{"formula": "HCHO adsorbed on the (131) surface of C54-phase TiSi2 with mixed Si/Ti termination (lattice parameters a < b < c)", "xc": "rev-vdW-DF2", "zero-point energy change on adsorption [eV]": 0.1, "net Bader charge on the adsorbate [e]": -1.08, "work function change on adsorption (one adsorbate per 1.11 nm²) [eV]": 0.09, "highest harmonic wavenumber of the adsorbate [cm-1]": 2950}